When rock-salt-structured MgO with Mg-site Be substitution (1 in 16 f.u.) ((001) epilayer, -1% equibiaxial strain, Cm symmetry, pseudocubic axes chosen so that a ≤ b) is calculated with DFT (LDA) (remark: the same calculation in r2SCAN+rVV10 missed its lab check; r2SCAN+rVV10 missed a lab check of how strain shifts anatase's soft mode), the soft-mode share of the ionic permittivity along a is 0.15, the soft-mode share of the ionic permittivity along b is 0.15 and the soft-mode share of the ionic permittivity along c is 0.35.
We ran DFT (LDA) on rutile TiO2 with 1 Pb for Ti and 2 Ta for Ti in 16 formula units (lowest arrangement found, stress-free, space group P1, the ideal rutile cell's axes a ≤ b) (remark: the same calculation in r2SCAN+rVV10 missed its lab check; the rutile cell can't hold a distortion that may lower it; the cell is polar, so this may be a frozen ferroelectric's response; the gap is narrow, which makes responses unsure; undoped rutile TiO2 comes out much too soft) and found that its soft-mode share of the ionic permittivity along a is 0.44, its soft-mode share of the ionic permittivity along b is 0.56 and its soft-mode share of the ionic permittivity along c is 0.52.
We ran DFT (LDA) on rutile TiO2 ((110) thin film, 0% in-plane biaxial strain, P42/mnm structure, parent rutile axes a ≤ b) (remark: the same calculation in r2SCAN+rVV10 missed its lab check; r2SCAN+rVV10 missed a lab check of how strain shifts anatase's soft mode; undoped rutile TiO2 comes out much too soft) and found that its soft-mode share of the ionic permittivity along a is 0.97 and its soft-mode share of the ionic permittivity along b is 0.97.